Calculated properties

compound  symmetry  system  theory  remark  result
CrNi3Zn2  P4/mmm  -  AM05  -  heat of formation -0.16 eV per atom
Sr3CaS2O2  Cmmm  -  MS-PBEl  -  heat of formation -2.20 eV per atom
K6Ag2IBr3  C2  -  r2SCAN+D4  doubtful  directionally averaged hole effective mass (harmonic mean) 1.739 m0
Y2N  P-3m1  -  DFT (PBEsol)  -  V/N 20.5 Å3/atom
CuSnP2  I-42d  -  DFT (r2SCAN)  -  lowest zone-centre optic mode frequency (negative when imaginary) 91.69 cm^-1
SrGaPO  P3m1  -  DFT (r2SCAN)  -  directionally averaged hole effective mass (harmonic mean) 0.272 m0
Sr2Li2MgO2Se2  I4/mmm  -  MN15  -  theoretical minimum direct band gap 5.255 eV
ScNi4Cu  F-43m  P = 4 GPa  mBEEF  -  theoretical energy band gap 0.00 eV